clean copper (111) surface, ordered monolayer of the alkyne C12H5F17 (R-C≡CH → RCC* + ½ H2, R = 1H,1H,2H,2H-perfluorodecyl), 2.6 molecules/nm², 1 per cell by rev-vdW-DF2 (remark: this kind of calculation missed its lab check; such changes were mostly too negative) → overlayer-induced change in work function ΔW -0.16 eV
clean gold (111) surface, ordered monolayer of the alkyne C10H18 (R-C≡CH → RCC* + ½ H2, R = octyl), 4.58 molecules/nm², 1 per cell by BEEF-vdW on rev-vdW-DF2 geometries (remark: this kind of calculation missed its lab check; such changes were mostly too negative; without the herringbone reconstruction) → overlayer-induced change in work function ΔW -2.01 eV